Calculated properties

Compound & Symmetry & Case & Method & Result \\
\hline
Ca1 Ni2 O8 P2 & No. 148 & - & DFT-HSE06 & calculated widest gap near the Fermi level 5.643 eV; calculated gap between filled and empty levels 5.643 eV; largest spin moment on one atom 1.757 μB \\
Bi6 S5 Se1 Te3 & No. 8 & - & PET-OMat-S+D3(BJ) (machine-learned potential) & bulk modulus 31 GPa \\
BSe & - & Si substituting for B in a sheet, 1 in 32 & DFT-HSE06 & calculated widest gap near the Fermi level 2.948 eV; net spin moment of the cell 1 μB; largest spin moment on one atom 0.059 μB \\
H1 Se2 Y1 & - & 2D sheet & DFT-r2SCAN & lattice constant a 4.176 Å; lattice constant b 5.635 Å; height between the outermost atoms 6.718 Å \\